DFT results

| Compound | Space group | Case | Theory | Remark | Result |
|---|---|---|---|---|---|
| holmium tetraboride | P4/mbm, no. 127 | valence-band holes | r²SCAN + spin-orbit coupling | The undoped crystal's own electrons and holes change the coefficient by 10 μV/K or more up to 10²¹ per cm³ at 300 K, up to 10²¹ at 600 K and up to 10²¹ at 900 K, and the second set's often at heavier doping and lower temperature too. Those values hang on the overlap, and on giving electrons and holes the same relaxation time. r2SCAN can close a real gap | Seebeck coefficient α for a doping density of 1e+18/cm³ at 900 K 2 μV K⁻¹; Seebeck coefficient α for a doping density of 1e+19/cm³ at 900 K 2 μV K⁻¹; Seebeck coefficient α for a doping density of 1e+20/cm³ at 900 K 3 μV K⁻¹; Seebeck coefficient α for a doping density of 1e+21/cm³ at 900 K 10 μV K⁻¹ |
| Ba4Ta2O9 | P63/m | electrons | r²SCAN + spin-orbit coupling | - | Seebeck coefficient α for a doping density of 1e+18/cm³ at 900 K -738 μV K⁻¹; Seebeck coefficient α for a doping density of 1e+19/cm³ at 900 K -539 μV K⁻¹; Seebeck coefficient α for a doping density of 1e+20/cm³ at 900 K -342 μV K⁻¹; Seebeck coefficient α for a doping density of 1e+21/cm³ at 900 K -150 μV K⁻¹ |
| BeMgTe2 | I-42d, no. 122 | n-type carriers | r²SCAN + spin-orbit coupling | - | Seebeck coefficient α for a doping density of 1e+18/cm³ at 900 K -541 μV K⁻¹; Seebeck coefficient α for a doping density of 1e+19/cm³ at 900 K -346 μV K⁻¹; Seebeck coefficient α for a doping density of 1e+20/cm³ at 900 K -182 μV K⁻¹ |
| BaTe2F10 | C2/c, no. 15 | valence-band holes | r²SCAN + spin-orbit coupling | - | Seebeck coefficient α for a doping density of 1e+18/cm³ at 900 K 818 μV K⁻¹; Seebeck coefficient α for a doping density of 1e+19/cm³ at 900 K 619 μV K⁻¹; Seebeck coefficient α for a doping density of 1e+20/cm³ at 900 K 420 μV K⁻¹; Seebeck coefficient α for a doping density of 1e+21/cm³ at 900 K 220 μV K⁻¹ |
| BaP2 | P21/c, no. 14 | n-type carriers | HSE06 + spin-orbit coupling | - | Seebeck coefficient α for a doping density of 1e+18/cm³ at 900 K -563 μV K⁻¹; Seebeck coefficient α for a doping density of 1e+19/cm³ at 900 K -377 μV K⁻¹; Seebeck coefficient α for a doping density of 1e+20/cm³ at 900 K -195 μV K⁻¹; Seebeck coefficient α for a doping density of 1e+21/cm³ at 900 K -89 μV K⁻¹ |
| rhombohedral dysprosium oxyfluoride | - | valence-band holes | HSE06 | - | Seebeck coefficient α for a doping density of 1e+18/cm³ at 900 K 811 μV K⁻¹; Seebeck coefficient α for a doping density of 1e+19/cm³ at 900 K 613 μV K⁻¹; Seebeck coefficient α for a doping density of 1e+20/cm³ at 900 K 414 μV K⁻¹; Seebeck coefficient α for a doping density of 1e+21/cm³ at 900 K 217 μV K⁻¹ |
| c-boron nitride | - | valence-band holes | r²SCAN + spin-orbit coupling | - | Seebeck coefficient α for a doping density of 1e+18/cm³ at 900 K 733 μV K⁻¹; Seebeck coefficient α for a doping density of 1e+19/cm³ at 900 K 535 μV K⁻¹; Seebeck coefficient α for a doping density of 1e+20/cm³ at 900 K 338 μV K⁻¹; Seebeck coefficient α for a doping density of 1e+21/cm³ at 900 K 154 μV K⁻¹ |
| Sn2AuAs3 | Cc, no. 9 | valence-band holes | HSE06 + spin-orbit coupling | - | Seebeck coefficient α for a doping density of 1e+18/cm³ at 900 K -46 μV K⁻¹; Seebeck coefficient α for a doping density of 1e+19/cm³ at 900 K -40 μV K⁻¹; Seebeck coefficient α for a doping density of 1e+20/cm³ at 900 K 23 μV K⁻¹; Seebeck coefficient α for a doping density of 1e+21/cm³ at 900 K 64 μV K⁻¹ |
| Cs2ZrCl6 | Fm-3m | electrons | HSE06 + spin-orbit coupling | - | Seebeck coefficient α for a doping density of 1e+18/cm³ at 900 K -818 μV K⁻¹; Seebeck coefficient α for a doping density of 1e+19/cm³ at 900 K -619 μV K⁻¹; Seebeck coefficient α for a doping density of 1e+20/cm³ at 900 K -420 μV K⁻¹; Seebeck coefficient α for a doping density of 1e+21/cm³ at 900 K -221 μV K⁻¹ |
| high-pressure clinoenstatite (MgSiO3) | C2/c | holes | HSE06 + spin-orbit coupling | - | Seebeck coefficient α for a doping density of 1e+18/cm³ at 900 K 807 μV K⁻¹; Seebeck coefficient α for a doping density of 1e+19/cm³ at 900 K 609 μV K⁻¹; Seebeck coefficient α for a doping density of 1e+20/cm³ at 900 K 410 μV K⁻¹; Seebeck coefficient α for a doping density of 1e+21/cm³ at 900 K 211 μV K⁻¹ |
| Cd2MgO3 | P-3m1, no. 164 | valence-band holes | r²SCAN + spin-orbit coupling | The undoped crystal's own electrons and holes change the coefficient by 10 μV/K or more up to 10¹⁸ per cm³ at 900 K, and the second set's often at heavier doping and lower temperature too. Those values hang on the gap, and on giving electrons and holes the same relaxation time. r2SCAN usually makes a gap too narrow. HSE06 gives these bands a gap of 2.08 eV | Seebeck coefficient α for a doping density of 1e+18/cm³ at 900 K 826 μV K⁻¹; Seebeck coefficient α for a doping density of 1e+19/cm³ at 900 K 689 μV K⁻¹; Seebeck coefficient α for a doping density of 1e+20/cm³ at 900 K 491 μV K⁻¹; Seebeck coefficient α for a doping density of 1e+21/cm³ at 900 K 293 μV K⁻¹ |
| PbSr2 | Pnma, no. 62 | valence-band holes | HSE06 + spin-orbit coupling | - | Seebeck coefficient α for a doping density of 1e+18/cm³ at 900 K -120 μV K⁻¹; Seebeck coefficient α for a doping density of 1e+19/cm³ at 900 K -24 μV K⁻¹; Seebeck coefficient α for a doping density of 1e+20/cm³ at 900 K 179 μV K⁻¹; Seebeck coefficient α for a doping density of 1e+21/cm³ at 900 K 69 μV K⁻¹ |
| Cu2GeO3 | Cc, no. 9 | valence-band holes | r²SCAN + spin-orbit coupling | The undoped crystal's own electrons and holes change the coefficient by 10 μV/K or more up to 10¹⁸ per cm³ at 300 K, up to 10²⁰ at 600 K and up to 10²¹ at 900 K, and the second set's often at heavier doping and lower temperature too. Those values, of which some even have their sign reversed, hang on the gap, and on giving electrons and holes the same relaxation time. r2SCAN usually makes a gap too narrow. HSE06 gives these bands a gap of 1.53 eV | Seebeck coefficient α for a doping density of 1e+18/cm³ at 900 K -199 μV K⁻¹; Seebeck coefficient α for a doping density of 1e+19/cm³ at 900 K -197 μV K⁻¹; Seebeck coefficient α for a doping density of 1e+20/cm³ at 900 K -115 μV K⁻¹; Seebeck coefficient α for a doping density of 1e+21/cm³ at 900 K 202 μV K⁻¹ |
| Al3YO6 | C2/c, no. 15 | valence-band holes | r²SCAN + spin-orbit coupling | - | Seebeck coefficient α for a doping density of 1e+18/cm³ at 900 K 780 μV K⁻¹; Seebeck coefficient α for a doping density of 1e+19/cm³ at 900 K 582 μV K⁻¹; Seebeck coefficient α for a doping density of 1e+20/cm³ at 900 K 384 μV K⁻¹; Seebeck coefficient α for a doping density of 1e+21/cm³ at 900 K 188 μV K⁻¹ |
| GaInZnTeS3 | P1, no. 1 | valence-band holes | r²SCAN + spin-orbit coupling | - | Seebeck coefficient α for a doping density of 1e+18/cm³ at 900 K 745 μV K⁻¹; Seebeck coefficient α for a doping density of 1e+19/cm³ at 900 K 547 μV K⁻¹; Seebeck coefficient α for a doping density of 1e+20/cm³ at 900 K 350 μV K⁻¹; Seebeck coefficient α for a doping density of 1e+21/cm³ at 900 K 162 μV K⁻¹ |
| InCdAgS3 | Cm, no. 8 | valence-band holes | r²SCAN + spin-orbit coupling | The undoped crystal's own electrons and holes change the coefficient by 10 μV/K or more up to 10¹⁸ per cm³ at 600 K and up to 10¹⁹ at 900 K, and the second set's often at heavier doping and lower temperature too. Those values, of which some even have their sign reversed, hang on the gap, and on giving electrons and holes the same relaxation time. r2SCAN usually makes a gap too narrow. HSE06 gives these bands a gap of 1.25 eV | Seebeck coefficient α for a doping density of 1e+18/cm³ at 900 K -107 μV K⁻¹; Seebeck coefficient α for a doping density of 1e+19/cm³ at 900 K 414 μV K⁻¹; Seebeck coefficient α for a doping density of 1e+20/cm³ at 900 K 291 μV K⁻¹; Seebeck coefficient α for a doping density of 1e+21/cm³ at 900 K 105 μV K⁻¹ |
| kesterite Cu2ZnSnSe4 | I-4 | holes | r²SCAN + spin-orbit coupling | The undoped crystal's own electrons and holes change the coefficient by 10 μV/K or more up to 10¹⁹ per cm³ at 300 K, up to 10²⁰ at 600 K and up to 10²⁰ at 900 K, and the second set's often at heavier doping and lower temperature too. Those values, of which some even have their sign reversed, hang on the gap, and on giving electrons and holes the same relaxation time. r2SCAN usually makes a gap too narrow. HSE06 gives these bands a gap of 0.75 eV | Seebeck coefficient α for a doping density of 1e+18/cm³ at 900 K -69 μV K⁻¹; Seebeck coefficient α for a doping density of 1e+19/cm³ at 900 K -19 μV K⁻¹; Seebeck coefficient α for a doping density of 1e+20/cm³ at 900 K 246 μV K⁻¹; Seebeck coefficient α for a doping density of 1e+21/cm³ at 900 K 155 μV K⁻¹ |
| BaH2 | Pnma | electrons | r²SCAN + spin-orbit coupling | - | Seebeck coefficient α for a doping density of 1e+18/cm³ at 900 K -708 μV K⁻¹; Seebeck coefficient α for a doping density of 1e+19/cm³ at 900 K -510 μV K⁻¹; Seebeck coefficient α for a doping density of 1e+20/cm³ at 900 K -314 μV K⁻¹; Seebeck coefficient α for a doping density of 1e+21/cm³ at 900 K -139 μV K⁻¹ |
| CaLiN | Pnma, no. 62 | valence-band holes | r²SCAN + spin-orbit coupling | - | Seebeck coefficient α for a doping density of 1e+18/cm³ at 900 K 870 μV K⁻¹; Seebeck coefficient α for a doping density of 1e+19/cm³ at 900 K 672 μV K⁻¹; Seebeck coefficient α for a doping density of 1e+20/cm³ at 900 K 474 μV K⁻¹; Seebeck coefficient α for a doping density of 1e+21/cm³ at 900 K 279 μV K⁻¹ |
| Ti2PtBa4O10 | Cmce, no. 64 | valence-band holes | r²SCAN + spin-orbit coupling | The holes are so heavy that they may hop rather than move in bands, which the calculation assumes | Seebeck coefficient α for a doping density of 1e+18/cm³ at 900 K 776 μV K⁻¹; Seebeck coefficient α for a doping density of 1e+19/cm³ at 900 K 577 μV K⁻¹; Seebeck coefficient α for a doping density of 1e+20/cm³ at 900 K 378 μV K⁻¹; Seebeck coefficient α for a doping density of 1e+21/cm³ at 900 K 175 μV K⁻¹ |
| BeNaSb | P63/mmc, no. 194 | n-type carriers | r²SCAN + spin-orbit coupling | The undoped crystal's own electrons and holes change the coefficient by 10 μV/K or more up to 10¹⁸ per cm³ at 900 K, and the second set's often at heavier doping and lower temperature too. Those values hang on the gap, and on giving electrons and holes the same relaxation time. r2SCAN usually makes a gap too narrow. HSE06 gives these bands a gap of 1.28 eV | Seebeck coefficient α for a doping density of 1e+18/cm³ at 900 K -623 μV K⁻¹; Seebeck coefficient α for a doping density of 1e+19/cm³ at 900 K -546 μV K⁻¹; Seebeck coefficient α for a doping density of 1e+20/cm³ at 900 K -350 μV K⁻¹; Seebeck coefficient α for a doping density of 1e+21/cm³ at 900 K -165 μV K⁻¹ |
| normal spinel magnesium gallate | - | n-type carriers | r²SCAN + spin-orbit coupling | - | Seebeck coefficient α for a doping density of 1e+18/cm³ at 900 K -486 μV K⁻¹; Seebeck coefficient α for a doping density of 1e+19/cm³ at 900 K -290 μV K⁻¹; Seebeck coefficient α for a doping density of 1e+20/cm³ at 900 K -119 μV K⁻¹ |
| Zn2SeS | P-4m2 | holes | HSE06 + spin-orbit coupling | - | Seebeck coefficient α for a doping density of 1e+18/cm³ at 900 K 691 μV K⁻¹; Seebeck coefficient α for a doping density of 1e+19/cm³ at 900 K 494 μV K⁻¹; Seebeck coefficient α for a doping density of 1e+20/cm³ at 900 K 302 μV K⁻¹; Seebeck coefficient α for a doping density of 1e+21/cm³ at 900 K 145 μV K⁻¹ |
| Ti3O3N2 | Cm | holes | HSE06 + spin-orbit coupling | - | Seebeck coefficient α for a doping density of 1e+18/cm³ at 900 K 817 μV K⁻¹; Seebeck coefficient α for a doping density of 1e+19/cm³ at 900 K 619 μV K⁻¹; Seebeck coefficient α for a doping density of 1e+20/cm³ at 900 K 422 μV K⁻¹; Seebeck coefficient α for a doping density of 1e+21/cm³ at 900 K 235 μV K⁻¹ |